First-principles data

CoCuAl$_{2}$ (space group P-6m2, no. 187); PET-OMat-S (machine-learned potential); B$_{0}$ 130 GPa
NaLaHf$_{2}$O$_{6}$ (space group Fm-3m, no. 225), P = 12 GPa; GGA-PBE; B$_{0}$ 216 GPa
cadmium aluminum selenide (space group Fd-3m, no. 227), same cell size and shape as CdCr$_{2}$Se$_{4}$; PET-OMat-S (machine-learned potential); B$_{0}$ 71 GPa; vs measured: unstrained CdAl2Se4 (tetragonal, chalcopyrite type, I-4): bulk modulus = 52.1 GPa (Birch-Murnaghan fit)
Ge$_{11}$Si (space group P3m1, no. 156); SevenNet-0 (machine-learned potential); B$_{0}$ 50 GPa